DFT results

tetragonal ZrGeTe (#129) (uniaxial ε_[001] = +2.4%, ε⊥ = 0) was studied in PBE+D3(BJ), where its lowest optical phonon at the zone centre (negative if imaginary) equals 94.40 cm⁻¹. monoclinic ZrSiN2O (#9) was studied in DFT-LDA, where its volume equals 15.1 Å³ per atom. tetragonal ordered Ge0.5Si0.5O2 (#113) ((100) plane strained biaxially by +1.2%) was studied in GGA-PBEsol, where its volume equals 8.8 Å³ per atom. orthorhombic CsCoSiO4 (#33) was studied in r²SCAN, where its net moment equals 0.00 μB per atom. NbGe3 (Pm-3n) was studied in SCAN, where its density of states within about 0.2 eV of the Fermi level equals 1.013 states/eV per atom. tetragonal ordered Hf0.5Zr0.5O2 (#88) was studied in GGA-PBEsol, where its energy relative to the R-3m structure equals -24.39 meV/atom. Within MACE-MPA-0 (machine-learned potential), tetragonal Sr2HfTiO6 (#83) ((001) in-plane biaxial strain of +1.5%, no out-of-plane cell relaxation) is found to have an energy relative to the unstrained cell of 6.401 meV/atom and a mean in-plane stress, positive in tension of 5.038 GPa. WMo2S6 (Cm) (-1.5% uniaxial strain along [010]) was studied in HSE06@PBE, where its calculated band gap equals 1.32 eV. Within HSE06@PBE, BaHgO2 (R-3m) (+1.6% uniaxial strain along [1-100]) is found to have a calculated smallest direct gap of 4.172 eV. Within r²SCAN, hexagonal V4C3Si (#194) (cell parameters taken from Nb4C3Si) is found to have a density of states within about 0.4 eV of the Fermi level of 0.869 states/eV per atom. Within GW (G₀W₀@PBE), wurtzite AlN ((0001) plane strained biaxially by -1.5%) is found to have a calculated band gap of 5.84 eV. Measurements on unstrained AlN (P63mc) find a band gap of 6.1 eV (direct). LiSr2Ge3 (Pnnm) (-3% uniaxial strain along [010], other dimensions held) was studied in GGA-PBEsol, where its density of states within about 0.4 eV of the Fermi level equals 0.249 states/eV per atom, its energy relative to the unstrained cell equals 6.345 meV/atom and its uniaxial stress, positive in tension equals -2.885 GPa.